Computed values

Crystal  Space group  Case  Method  Remark  Result
Cu1 O2 Tl1  R3̄m, no. 166  -  rVV10+U  -  average Fermi velocity 2.029 10⁵ m/s
δ-TaN  -  -  LDA  -  average Fermi velocity 10.10 10⁵ m/s
Ga3 Li1  Pm3̄m, no. 221  using the LiAl₃ cell parameters  PBEsol+D3(BJ)  doubtful  average Fermi velocity 13.17 10⁵ m/s
CrB-type CaSi  Cmcm  at 4 GPa  r2SCAN  doubtful  average Fermi velocity 3.682 10⁵ m/s
In2NAs  R3m  +1.5% biaxial strain in the (11-20) plane  PBE  doubtful  average Fermi velocity 3.598 10⁵ m/s
MnCoAlSi  F-43m  -0.75% uniaxial strain along [111]  PBE  -  average Fermi velocity 3.098 10⁵ m/s; strain energy 0.604 meV atom⁻¹; tension-positive uniaxial stress -2.388 GPa
L11 NiCu  R3̄m, no. 166  -  revPBE  -  average Fermi velocity 3.573 10⁵ m/s; max. atomic spin moment ms 0.215 μ_B
Ag2InSn  P-6m2  +1.5% uniaxial strain along [0001]  PBE  doubtful  average Fermi velocity 9.275 10⁵ m/s
cubic NbN  -  P = 2.5 GPa  r2SCAN  -  average Fermi velocity 8.641 10⁵ m/s
cubic ReO₃  Pm3̄m, no. 221  ε_biax = +1% in the (110) plane  PW91  -  average Fermi velocity 8.457 10⁵ m/s
N1 Zr1  P6₃/mmc, no. 194  -1.5% biaxial strain parallel to (112̄0), zero out-of-plane strain  PBEsol  doubtful  average Fermi velocity 4.859 10⁵ m/s
Ca1 Mg1 Sn2  P4/mmm, no. 123  -  LAK  doubtful  average Fermi velocity 7.665 10⁵ m/s
Co1 Fe2  Fmmm, no. 69  ε_biax = +1.5% in the (010) plane  PBEsol  -  average Fermi velocity 3.615 10⁵ m/s; spin polarization P close to the Fermi level -33.60 %; max. atomic spin moment ms 2.449 μ_B; strain energy 5.979 meV atom⁻¹; average in-plane normal stress (+ tensile, − compressive) 5.878 GPa
Ga2 Mn1 Ni1  Fm3̄m, no. 225  -  rSCAN  -  average Fermi velocity 4.450 10⁵ m/s
Mg1 Pb1  Pmma, no. 51  ε_biax = +1.5% in the (001) plane  PBE  -  average Fermi velocity 11.01 10⁵ m/s; average in-plane normal stress (+ tensile, − compressive) 0.781 GPa
C1 Pb1 Si1 Sn1  P3m1, no. 156  -  PBE  doubtful  average Fermi velocity 7.310 10⁵ m/s